trigonal Ta3Ti2CN4 (P3m1, #156)
functional: HSE06 hybrid DFT
remark: doubtful: it includes the strain energy of another functional's geometry
E_form: -1.16 eV/atom

tetragonal InCu2SiS4 (I-42m, #121)
functional: r2SCAN+D3(BJ)
E_form: -0.56 eV/atom

MgAl2O4 spinel (Fd-3m, #227)
functional: r2SCAN+D3(BJ)
E_form: -3.30 eV/atom
lab value: formation enthalpy -2300.3 kJ/mol, or -3.4059 eV/atom (spinel, 298 K, internally consistent dataset, optimised value)

orthorhombic MoNi5 (Cmmm, #65)
functional: MACE-MPA-0 (machine-learned potential)
E_form: -0.05 eV/atom

tetragonal LaTeSe2O (P4/nmm, #129)
functional: GGA-PBEsol
E_form: -1.61 eV/atom

trigonal Hg6S4SeTe (P3m1, #156)
functional: PET-OMat-S (machine-learned potential)
E_form: -0.12 eV/atom

cubic Zr3GeO8 (P-43m, #215)
functional: DFT-LDA
E_form: -3.43 eV/atom

orthorhombic ordered BaYAgS2Te0.5Se0.5 (Amm2, #38)
functional: GGA-PBEsol
E_form: -1.57 eV/atom

rhombohedral CaZn2Si (R-3m, #166)
functional: PET-MAD-S 1.6 (machine-learned potential)
E_form: -0.20 eV/atom

tetragonal Ta2NbVN4 (P4mm, #99)
functional: r2SCAN+rVV10
remark: not the ground state; doubtful
E_form: -1.18 eV/atom

orthorhombic ordered In0.5Al0.5As0.5Sb0.5 (P2221, #17)
functional: GAM
E_form: 0.13 eV/atom

rhombohedral SrNiAgZn (R3m, #160)
functional: MACE-MPA-0 (machine-learned potential)
E_form: -0.17 eV/atom

tetragonal Sr2AlNbO6 (P4/mmm, #123)
functional: HSE06 hybrid DFT
E_form: -3.05 eV/atom

rhombohedral CdSiCl6 (R-3, #148)
functional: HSE06 hybrid DFT
remark: doubtful: it includes the strain energy of another functional's geometry
E_form: -1.04 eV/atom

HfVC (Pmn21)
functional: PET-OMat-S (machine-learned potential)
E_form: -0.51 eV/atom

In3GaP3Sb (Cm)
functional: MACE-MPA-0 (machine-learned potential)
E_form: -0.19 eV/atom